{"compound": "diamond-cubic Ge", "space_group": "Fd-3m", "system": "Al on Ge's site next to S on Ge's site, net spin 0 μB at charge +1 and 1 μB at charge 0", "method": "r2SCAN", "remark": "depends on the cell's size; such barriers missed their lab check, and real ones can be far lower", "Marcus-theory energy barrier to electron capture, initial charge +1 [eV]": 0.22, "classical h⁺ capture barrier (CCD curve crossing, q_initial = 0) [eV]": 0.30, "Marcus barrier for hole capture in charge state 0 [eV]": 0.61}
{"compound": "a-GaZnO (Ga:Zn = 5:1)", "system": "Ga atom (bonded to 4 O; 3.04 Å from the defect) at an O vacancy with one H 2.2 Å away (charge -1; as H on metal; the missing O was bonded to 2 Ga and 1 Zn; the metals nearest to the vacant site are Ga at 1.6 Å, Ga at 1.7 Å, Zn at 2.4 Å, Ga at 3.0 Å and Ga at 3.1 Å)", "method": "LAK on r2SCAN geometries", "remark": "such values missed their lab check; a learned potential made the glass; metals trap two of the electrons", "⁷¹Ga C_Q [MHz]": 13.7}
{"compound": "amorphous In-Zn oxide (In:Zn = 2:1)", "system": "In atom (bonded to 6 O at 2.13 to 2.27 Å), defect-free, quenched sample 7", "method": "LAK on r2SCAN geometries", "remark": "such values missed their lab check, which had only other elements; a learned potential made the glass", "C_Q (e²qQ/h) of ¹¹⁵In [MHz]": 154}
{"compound": "silicon-I", "system": "Au_Si-In_Si, charge 0, spin 1, about C3v symmetry, nucleus: In with 3 Si at 2.54 Å and 1 Au at 2.75 Å, part of the defect, 2.75 Å from the atom with the most spin", "method": "PBEsol on HSE06 geometries", "remark": "the ground state is unsure", "∫(ρ↑ − ρ↓) dV over the atom's Voronoi cell [electrons]": 0.031}
{"compound": "SiO2 on Si0.5Ge0.5(001) pseudomorphic to Si", "system": "Si dangling bond (backed by two Si and one Ge, a centre of the Pb family) near the interface, 0.9 Å into the Si0.5Ge0.5 from interface 1, total charge 0, reaction: Si• + NH3 → Si-NH2 + H", "method": "r2SCAN+rVV10", "remark": "one path at one site in one model; the bonds that change differ from those named; the released atom ends up bonded, not free; may include a change elsewhere in the stack; the products have a lower arrangement; not checked against measurements", "activation energy of the reverse reaction [eV]": 0.56}
{"compound": "[Ga(C2H8N2)3]³⁺ complex in water", "system": "octahedral, singlet, ligand bound by 6 amine N; ligand, in any protonation state: ethylenediamine", "method": "ωB97M-V/SMD//B3LYP-D4 with no outer waters", "Ga–N(amine) Wiberg bond index": 0.43}
{"compound": "GaN(10-10), with one OH on each top Ga and one H on each top N", "system": "etch step *Ga + *OH + HF(g) + NH3(g) → *Ga-F + H2O(g) + NH3(g) (HF turning OH into H2O, with NH3 as the proton's relay), 0.99 nm² cell", "method": "r2SCAN+rVV10", "highest occupied level of the slab relative to the vacuum level before reaction [eV]": -6.52, "pre-reaction lowest unoccupied energy level of the slab with respect to vacuum [eV]": -3.64, "top of the slab's occupied states relative to vacuum at the end of the step, with any evolved gas removed [eV]": -6.80, "vacuum-referenced energy of the slab's lowest unoccupied state after reaction and desorption of any volatile product [eV]": -3.91}
{"compound": "a-In–Ga–Zn–O with cation ratio In:Ga:Zn = 1:3:6", "system": "O atom (bonded to 4 Zn at 1.97 to 2.00 Å), defect-free, quenched sample 7", "method": "LAK on r2SCAN geometries", "remark": "such values missed their lab check; a learned potential made the glass", "electric quadrupole coupling constant C_Q of the O-17 nucleus [MHz]": 1.62}